the dissociation step *SiH2OH → *SiH2 + *OH on the (0001) facet of Ru was studied in r2SCAN+rVV10//rev-vdW-DF2 (remark: not checked against measurements; a bond is so stretched that an adsorbate may be little more than its pieces), where its reaction energy at infinite separation of the adsorbed species equals 0.67 eV.
Within r2SCAN+rVV10, the reaction OctPO3H2 → C8H18O3P* + H* (by O-H scission; OctPO3H2 = octylphosphonic acid) on clean Mo(110) surface (1.54 nm² cell) (remark: not checked against measurements) is found to have an energy of the adsorbed products relative to the separated reactants, with surface annealing of -4.24 eV.